First-principles data

PBE0 run on monoclinic Mg2Hg2ZnTe5 (No. 8), neutral vacancy on the Hg sublattice (V_Hg) (site 1 of 2), 30 atoms/cell finished: calculated gap between the highest occupied and lowest unoccupied levels = 0.000 eV
GGA-PBEsol run on Ga3AlAs3Sb (Pm), neutral Sb interstitial, 32-atom cell finished: calculated gap between the highest occupied and lowest unoccupied levels = 0.000 eV
HSE06@PBE run on cubic Cs4SnS4 (No. 215), Cl replacing S (Cl_S), substituted fraction x = 1/16 finished: calculated gap between the highest occupied and lowest unoccupied levels = 1.159 eV, net spin magnetic moment per cell = 1 Bohr magnetons, largest on-site spin moment = 0.139 Bohr magnetons
GGA-PBE run on orthorhombic SiGe7 (No. 35), neutral Si antisite on the Ge site (Si_Ge) (site 2 of 4), biaxial ε∥ = -1% on (110), 32 atoms/cell finished: calculated gap between the highest occupied and lowest unoccupied levels = 0.114 eV
PBE+D3(BJ) run on trigonal Ga3Al3As5Sb (No. 156) finished: calculated gap between the highest occupied and lowest unoccupied levels = 0.000 eV
HSE06@PBE run on Ga6Al2P7As (P3m1), neutral P-on-Ga antisite (site 2 of 6), 48-atom cell finished: calculated gap between the highest occupied and lowest unoccupied levels = 0.603 eV
HSE06@PBE run on alpha-gallium(III) fluoride, S replacing F (S_F), doped with 4.17% sulfur finished: calculated gap between the highest occupied and lowest unoccupied levels = 2.935 eV, net spin magnetic moment per cell = 1 Bohr magnetons, largest on-site spin moment = 0.482 Bohr magnetons
HSE run on Sn2SiGe3 (P3m1), neutral Sn vacancy (site 1 of 4), 36-atom cell finished: calculated gap between the highest occupied and lowest unoccupied levels = 0.000 eV, largest on-site spin moment = 0.002 Bohr magnetons